Simulation summary

Calculations on TiWNi3Al3 (R3m) with PW91 yield a near-Fermi-level density of states (DOS, window half-width ≈ 0.2 eV) of 0.468 states/eV per atom.